First-principles data

Within ωB97M-V/C-PCM//B3LYP-D4, the aqueous cleavage of the Si-F bond of Si(OSiH3)3-F (a cluster model of fluorinated SiO2) by water (associative mechanism, in pure water, 3 extra water molecules treated explicitly) (remark: this method missed its lab check) is found to have a G(reactant complex) − G(separated reactants) at 25 °C of 26.6 kJ mol⁻¹, an activation free energy from the separated reactants to the first transition state (Si–O bond formation) at 25 °C of 48.1 kJ mol⁻¹, a Gibbs free energy of the first intermediate (adduct) relative to the separated reactants at 25 °C of 47.8 kJ mol⁻¹, a G(TS2, 3 H transfers) − G(separated reactants) at 25 °C of 69.8 kJ mol⁻¹, a ΔG(IM2) relative to isolated reactants (adduct, T = 25 °C) of 54.1 kJ mol⁻¹ and a Gibbs free energy of the third intermediate (adduct) relative to the separated reactants at 25 °C of 72.1 kJ mol⁻¹. Within PBE0-D3(BJ)//ωB97X-D3(BJ), gaseous Rh(acac)3 (name: tris(acetylacetonato)rhodium) (remark: not checked against measurements) is found to have a vertical ionization energy of 7.32 eV, an IE_ad of 7.27 eV, an EA_ad of 0.59 eV and a VDE of the anion of 1.95 eV. Within r2SCAN meta-GGA, an In atom (with a share of the trapped electrons; neighbours O at 2.17, 2.18, 2.20 and 2.25 Å; nearest metal Ga at 2.64 Å; 2.79 Å from the defect) at interstitial H (charge -1; as a hydroxyl; nearest metals Ga at 2.7 Å, In at 2.7 Å, In at 2.8 Å, In at 2.9 Å and In at 3.1 Å) in non-crystalline In–Ga–Zn oxide with [In]:[Ga]:[Zn] = 2:2:1 (remark: such values missed their lab check, which had only other elements; a learned potential made the glass; metals trap two of the electrons, and in HSE06 such forms are almost never as stable as charge +1) is found to have a ¹¹⁵In quadrupolar coupling constant C_Q of -283 MHz and an asymmetry parameter of the nuclear quadrupole interaction of 0.86. Within r2SCAN meta-GGA, an O atom (bonded to 1 In and 3 Zn; 3.05 Å from the defect) at an O vacancy (charge +2; the missing O was bonded to 2 In and 1 Ga; nearest metals In at 2.5 Å, In at 2.6 Å, Ga at 2.6 Å, Ga at 3.2 Å and Zn at 3.2 Å) in a-InGaZnO4 (cooling rate 3 K/ps) (remark: such values missed their lab check; a learned potential made the glass) is found to have a ¹⁷O C_Q of 3.58 MHz and an asymmetry parameter of the nuclear quadrupole interaction of 0.16. Within HSE06-D3(BJ)//r²SCAN+rVV10, the reaction N-H* + MoCl5 → N-MoCl4* + HCl at a full inhibitor layer of CF3COOH (bound by CF3COOH + NH2* → C2O2F3* + NH3; 3.4 per nm²) on amorphous Si3N4 with 4.3 NH2 and 4.3 NH per nm² (1.16 nm² cell) (remark: not checked against measurements; its edge-sharing tetrahedra may be unusually reactive; one patch of a glass that a learned potential made; the slab has a lower form) is found to have a TS energy relative to separated reactants of 1.53 eV, a transition-state energy relative to the adsorbed state of 2.17 eV, a transition-state energy difference between the inhibited and uninhibited surfaces (inhibited − uninhibited, each at its best site) of 2.79 eV, an energy change of reaction from isolated reactants to adsorbed products of -0.41 eV and an energy of the separated products relative to the separated reactants of -0.20 eV. Within r²SCAN+rVV10, the etch step (*O)3Si(CH3) + HF(g) + H2O(g) → (*O)3SiF + CH4(g) + H2O(g) (HF replacing CH3, with H2O as the proton's relay) on amorphous SiO2 with 4.1 Si-CH3 per nm² (at a site where one Si atom starts bonded to O at 1.62, O at 1.64, O at 1.67, C at 1.85 Å, 1.45 nm² cell) (remark: one patch of a glass that a learned potential made; one site of one small amorphous model) is found to have a lower bound on the imaginary frequency of the transition state of 825 cm⁻¹. P on N's site next to interstitial F in wurtzite GaN (P63mc) (charge 0, spin 1/2, about Cs symmetry, nucleus: F with 1 P at 2.07 Å, 3 Ga at 2.08 to 2.11 Å and 2 N at 2.36 Å, part of the defect, 2.07 Å from the atom with the most spin) was studied in HSE06 hybrid DFT (remark: this charge is never the stable one; in a test radical the isotropic part was over 25% off the all-electron value), where its ¹⁹F isotropic hyperfine interaction A_iso equals 575 MHz and its anisotropic ¹⁹F hyperfine constant b (A∥ = a + 2b) equals 258 MHz. The etch step (*Si)SiF3 + HF(g) → *SiH + SiF4(g) (HF breaking the last Si-Si back bond; once the site has reacted with 2 F2; Ge in place of one of the site's Si neighbours) on (2×1)-reconstructed Si(100) carrying one F on every dimer atom (A = 1.18 nm² per surface cell) was studied in r²SCAN+rVV10 (remark: not checked against measurements), where its energy of adsorption before the reaction step (negative if bound) equals -0.32 eV, its net reaction energy including product desorption, relative to the separated reactants equals -1.32 eV, its ΔE_rxn (separated reactants → adsorbed products, before desorption) equals -1.77 eV and its product desorption energy equals 0.44 eV.